Calculated properties

At the r2SCAN+rVV10 shifted to the HSE06 gap level, C$_{11}$H$_6$ClMnO$_4$S [P$\bar{1}$, no. 2] shows a long-wavelength limit of the optical refractive index n$_∞$ of 1.88, an electronic contribution to the dielectric constant of 3.54, a refractive index at a wavelength of 589 nm of 1.94, a long-wavelength refractive-index anisotropy of 0.212, a birefringence Δn at 589 nm of 0.243 and a ν$_d$ of 20.
According to r2SCAN+rVV10, RbLiAg$_2$Cl$_4$ [I222, no. 23] has a m$_h$* along a of 0.74 m_e, a hole effective mass along b of 0.83 m_e and an effective hole mass along the crystallographic c axis of 1.5 m_e.
According to r2SCAN meta-GGA, ScPt$_2$Si$_2$ [C2/m, no. 12] has a resistivity × MFP, worst axis of 20.9 ×10⁻¹⁶ Ω m².
At the r2SCAN+rVV10 shifted to the HSE06 gap level, C$_{12}$H$_9$Br$_2$O$_4$P [Pc, no. 7] shows a long-wavelength limit of the optical refractive index n$_∞$ of 1.77, an electronic contribution to the dielectric constant of 3.13, a refractive index at a wavelength of 589 nm of 1.81, a long-wavelength refractive-index anisotropy of 0.090, a birefringence Δn at 589 nm of 0.101 and a ν$_d$ of 27.